When the (0 0 1) surface of GeO4Th in I4_1/a (5.7 Å film) is calculated with MACE-MPA-0+D3(BJ) (machine-learned potential), the surface energy per unit area is 1.15 J m-2.
Measurements on LiO3Ta (R3c) find a Young's modulus of 200 GPa (approximate value). Measurements on LiO3Ta (trigonal, R3c) find a shear modulus of 92.02 GPa (298 K, Hill average of single-crystal elastic constants). We ran DFT (PBE) on ilmenite-type LiO3Ta and found that its G_VRH is 31.24 GPa, its isotropic Young's modulus in the Voigt–Reuss–Hill (VRH) scheme is 83.41 GPa, its elastic stiffness coefficient c11 is 219.5 GPa, its elastic stiffness coefficient c12 is 106.9 GPa, its elastic stiffness coefficient c13 is 16.41 GPa and its elastic stiffness coefficient c33 is 115.7 GPa.
We ran DFT (PBE) on ordered LuAl0.5Ga0.5O3 in R3 (remark: doubtful) and found that its mh* (harmonic average over directions) is 2.598 mₑ.
We ran r2SCAN+D3(BJ) on a sheet of TiSnS2Se2 in Cm (2 layers) and found that its energy of cleavage is 0.34 J m-2.
When the (1 0 0) surface of Co2HfSi2 in I4/mmm (5.5 Å film) is calculated with DFT (PBEsol), the mean NN distance is 2.307 angstrom, the film thickness measured between the outermost atomic centers is 4.002 angstrom and the smallest interatomic separation is 2.153 angstrom.
We ran DFT (PBEsol) on the (1 1 0) surface of delta′-NTi2 in I4_1/amd (5.8 Å film) and found that its work function is 3.34 eV.
When Si substituting for As (site 2 of 2) in TiP-type ZrAs in P63/mmc (1 in 16) is calculated with DFT (PBE), the lattice constant a is 3.830 angstrom, the unit-cell edge length c is 12.97 angstrom, the avg. dopant–NN distance (6 neighbors) is 2.779 angstrom and the change in average atomic volume is -0.059 %.
When Cd2As3P in C2 is calculated with DFT (PBEsol), the E_form is -0.04 eV atom⁻¹.
Experimentally, Sb2Se3 (Pnma) has a smallest direct gap of 1.17 eV (orthorhombic, 298 K). When Sb2Se3 in Pnma is calculated with DFT-LDA, the calculated direct gap Eg,dir is 0.808 eV.
We ran DFT-LDA on the (1 0 1) surface of AuNa2 in I4/mcm (10.9 Å film) and found that its calculated band gap Eg is 0.00 eV.
When RhZr2 (I4/mcm) is measured, a = 6.49, c = 5.605 Å (CuAl2 type, reacted at 1130 C). We ran DFT (r2SCAN) on C16 RhZr2 and found that its lattice constant a is 6.492 angstrom and its unit-cell edge length c is 5.652 angstrom.
We ran DFT (r2SCAN) on the (0 1 0) surface of CN2NbTa2 in Amm2 (13.8 Å film) (remark: doubtful: it includes the strain energy of another functional's geometry) and found that its surface energy per unit area is 3.32 J m-2.
When the (0 1 0) surface of NbO4Y in Imm2 (9.9 Å film) is calculated with DFT (r2SCAN), the ionization energy is 6.96 eV.
We ran vdW-DF-cx on the point defect Nb_Zr in Ba2O6SnZr in P4/mmm (1 in 4) (remark: doubtful: it includes the strain energy of another functional's geometry) and found that its substitution energy is 2.22 eV.
When C3SiTa4 in P6_3/mmc is calculated with DFT (r2SCAN), the lattice constant a is 3.184 angstrom and the unit-cell edge length c is 22.58 angstrom.
We ran DFT (PBE) on In2GaAsSb2 in P3m1 and found that its bulk modulus is 43 GPa.
When KLiMnO2 in C2/m is calculated with DFT-LDA, the largest atomic spin magnetic moment is 3.656 μB.
When a neutral Zn vacancy (12-fold site) in Cu5Zn8 in I-43m (26-atom cell) is calculated with DFT (PBE) (remark: doubtful: the average over energy may be far from the value at the Fermi level itself, and can even change the other way), the electronic density of states near the Fermi level (within about 0.4 eV) is 0.262 states/eV per atom.
In the lab, InN (P63mc) shows an electron affinity of 5.7 eV. We ran DFT-LDA on the (10-10) surface of wurtzite InN in P6_3mc (9.2 Å film) and found that its electron affinity is 5.13 eV.
We ran DFT (PBE) on a (0001) film of Si2V (about 8 Å thick, with Nb for the outermost V) (remark: doubtful) and found that its electronic density of states near the Fermi level (within about 0.2 eV) is 0.786 states/eV per atom.
When a sheet of ordered GeS0.5Se0.5 in Pmc2_1 (2 layers) is calculated with rev-vdW-DF2, the energy of cleavage is 0.50 J m-2.
We ran r2SCAN+D3(BJ) on the point defect Bi_Sn (next to 3 S and 3 Se) in S3Se3Sn2Ti in P3m1 (12.5% Bi) and found that its electronic density of states near the Fermi level (within about 0.4 eV) is 0.139 states/eV per atom.
When the (11-20) surface of GaAlN2 in P3m1 (7.9 Å film) is calculated with DFT (PBE), the mean NN distance is 1.871 angstrom, the film thickness measured between the outermost atomic centers is 6.463 angstrom and the smallest interatomic separation is 1.802 angstrom.
When PtCuAl3 in P-3m1 is calculated with optB86b-vdW, the electronic density of states near the Fermi level (within about 0.4 eV) is 0.193 states/eV per atom.